crystal  case  functional  remark  result
intermediate of the gas-phase ligand exchange Hf(N(CH3)2)4 + SiH2Cl2 → Hf(N(CH3)2)3Cl + SiH2ClN(CH3)2  spin multiplicity 1, containing both the breaking and the forming bonds  ωB97X-D3(BJ)  -  Si-N bond distance (bond that forms during the reaction) 1.95 Å; silicon-nitrogen bond order from Mayer analysis for the bond that the reaction forms 0.66
a free-standing (112) film of 8 cation layers cut from tetragonal (P42/nmc) HfO2  indexed on a 3.6 × 3.6 × 5.2 Å cell, with 3 × (O replaced by 2 F) on each face per 36 Å² cell  r²SCAN+rVV10  not checked against measurements; it may have no barrier to the lower form; only metastable  deviation of the cation interplanar spacing d_1,2 from its bulk value (planes indexed from the higher-vacuum-level surface) -5.7 %; deviation of the cation interplanar spacing d_2,3 from its bulk value (planes indexed from the higher-vacuum-level surface) 9.7 %; deviation of the cation interplanar spacing d_3,4 from its bulk value (planes indexed from the higher-vacuum-level surface) -0.7 %; deviation of the cation interplanar spacing d_4,5 from its bulk value (planes indexed from the higher-vacuum-level surface) -3.9 %; deviation of the cation interplanar spacing d_5,6 from its bulk value (planes indexed from the higher-vacuum-level surface) 3.9 %; deviation of the cation interplanar spacing d_6,7 from its bulk value (planes indexed from the higher-vacuum-level surface) 0.6 %
reaction cyclo[C(CH2CH3)CH2CH2CHCH]* → EtCpH* + H* on Al/Ru-terminated RuAl(110)  EtCpH: 1-ethylcyclopentadiene  harmonic transition-state theory on r²SCAN+rVV10//rev-vdW-DF2  the same calculation in rev-vdW-DF2 missed its lab check on barriers; the slab's lower magnetic state isn't used  log₁₀ of the forward rate constant k_f (s⁻¹) at 200 °C 11.7; log₁₀ of the forward rate constant k_f (s⁻¹) at 300 °C 11.9; log₁₀ of the forward rate constant k_f (s⁻¹) at 400 °C 12.1; log10 of the reverse rate constant in s⁻¹ at 300 °C, per site at unit coverages 7.1
an N vacancy near the interface of Al2SiO5 on GaN(0001)  3.5 Å into the GaN from interface 2, the N face, (000-1), of GaN against Al2SiO5, at a site bonded to 4 Ga  HSE06  one site in one model; not converged with the cell's size; an unsure charge correction; this method missed its lab check  thermodynamic charge-state transition energy (+3/+1) from the valence band top of GaN 1.27 eV; E_C − E_t (+3/+1, GaN) 1.94 eV; defect level (+3/+1) above E_V of a-Al2SiO5 2.22 eV; thermodynamic transition level (+3/+1), energy below the conduction band minimum of amorphous Al2SiO5 3.50 eV
HN(CH3)2 on η2-CuAl(001) with mixed Al/Cu termination (cell axes ordered b < c < a)  -  detailed balance with unit sticking on RPBE//rev-vdW-DF2  the same calculation in rev-vdW-DF2 missed its lab check on binding energies  log10(k_d/s⁻¹) for desorption at 200 °C 10.8; log10(k_d/s⁻¹) for desorption at 300 °C 11.8; log10(k_d/s⁻¹) for desorption at 400 °C 12.5
gas-phase dissociative ionization e⁻ + W(O)Et4 → WEt4 + O⁺ + 2 e⁻  -  PBE0-D3(BJ)//ωB97X-D3(BJ)  not checked against measurements  thermodynamic threshold (T = 0 K) 20.07 eV
rutile TiO2 with 4 V for Ti and 1 Ti vacancy in 16 formula units  lowest arrangement found, stress-free, space group C2  r²SCAN+rVV10  not checked against measurements  effective co-ordination number of titanium 5.9; maximum Ti displacement from the ideal position 0.17 Å; maximum O displacement from the ideal position 0.19 Å
reaction Ti(N(CH3)2)2Cl* → Ti(N(CH3)2)2* + Cl* on Si/Ti-terminated Ti5Si3(0001)  -  RPBE//rev-vdW-DF2  this method puts whole depositions too far uphill; the program warned about an electronic state  reaction energy E_rxn, non-interacting separate adsorbates -0.17 eV